Q: What does r2SCAN+rVV10 give for a 3-layer stack of GaS in AbbA BccB AbbA stacking (sites lettered from the bottom, anions in capitals) (remark: not checked against measurements)?
A: The share of the conduction band minimum on layer 2 from the bottom is 66 % and the share of the conduction band minimum on layer 3 from the bottom is 17 %.

Task: estimate the HSE06 on r2SCAN+rVV10 geometries result for a stack of MoSe2, MoSe2 and WSe2 (bottom to top) in AbA BcB AbA stacking (bottom-up stacking notation, uppercase anions, strained into a commensurate 1×1 cell) (remark: not checked against measurements).
Answer: share of the conduction band minimum on layer 2 from the bottom 0.00 % and share of the conduction band minimum on layer 3 from the bottom 0.00 %

Task: estimate the rev-vdW-DF2 with spin-orbit coupling result for a trilayer slab of one MoS2 layer beneath two WS2 layers with atomic planes in the sequence AbA CaC AcA from bottom to top (bottom-up stacking notation, uppercase anions, strained into a commensurate 1×1 cell) (remark: not checked against measurements).
Answer: share of the conduction band minimum on layer 2 from the bottom 48 % and share of the conduction band minimum on layer 3 from the bottom 10 %

Q: What does HSE06 on r2SCAN+rVV10 geometries give for a 3-layer stack of MoSi2N4 in AbBcBbA BcCaCcB AbBcBbA stacking (stacking sequence read from the bottom up, capital letters denote anions) (remark: not checked against measurements)?
A: The share of the conduction band minimum on layer 2 from the bottom is 100 % and the share of the conduction band minimum on layer 3 from the bottom is 0.00 %.

Q: What does r2SCAN+rVV10 give for 3-layer H-phase MoTe2 with the stacking sequence AbA-CaC-AbA (stacking sequence read from the bottom up, capital letters denote anions) (remark: not checked against measurements)?
A: The share of the conduction band minimum on layer 2 from the bottom is 57 % and the share of the conduction band minimum on layer 3 from the bottom is 22 %.

Q: What does rev-vdW-DF2 with spin-orbit coupling give for a 3-layer stack of WSi2N4 in AbBcBbA BcCaCcB CbBaBbC stacking (stacking sequence read from the bottom up, capital letters denote anions) (remark: not checked against measurements)?
A: The share of the conduction band minimum on layer 2 from the bottom is 50 % and the share of the conduction band minimum on layer 3 from the bottom is 50 %.